| crystal | symmetry | system | functional | remark | surface energy [J/m2] |
|---|---|---|---|---|---|
| HfZrCoSi2 (010) | C2/m, #12 | 5.8 Å thick film | BEEF-vdW | doubtful: it includes the strain energy of another functional's geometry | 2.58 |